Crystal & Space group & Functional & Result \\
\hline
TbCoSi$_3$ & I4mm & DFT (r2SCAN) & unscreened free-carrier plasma energy ħω_p 4.10 eV; smallest principal Drude plasma energy ħω_p 3.52 eV; position of the lowest plasmon resonance 17.75 eV; percentage of solar radiation absorbed by an opaque slab 43 %; luminous transmittance T$_{lum}$ for a 10 nm thin film 18 %; hyperbolic bandwidth 0.00 eV \\
C$_9$H$_8$N$_4$ & P4$_2$/n & r²SCAN+rVV10 & electron band mass 2.20 mₑ \\